With r2SCAN+SOC, we obtain for silver replacing rhodium (Ag<sub>Rh</sub>) (next to 8 Ti) in trigonal Ti<sub>3</sub>MoRh<sub>2</sub> in P-3m1, No. 164 (1 out of 12) a density of states within about 0.4 eV of the Fermi level of 0.549 states/eV per atom.
Calculations on neutral carbon in an interstitial position (C<sub>i</sub>) in orthorhombic Ta<sub>6</sub>Mo<sub>5</sub>Co in Immm, No. 71 (supercell size: 24 atoms) with GGA-PBEsol yield a density of states within about 0.4 eV of the Fermi level of 0.619 states/eV per atom.